{"formula": "aqueous [Ti(C2O4)(OH)3(H2O)]⁻", "case": "octahedral, singlet, ligand bound by 2 carboxyl O; ligand, in any protonation state: oxalate", "xc": "B3LYP-D4/C-PCM with 12 explicit outer waters", "mean Ti–O_carboxyl distance [Å]": 2.107, "Ti–O(H) bond length (avg.) [Å]": 1.842, "mean Ti–O(H2O) bond length [Å]": 2.268, "no. of H-bonds donated to outer H₂O": 5, "number of hydrogen bonds accepted from outer-sphere water molecules": 7}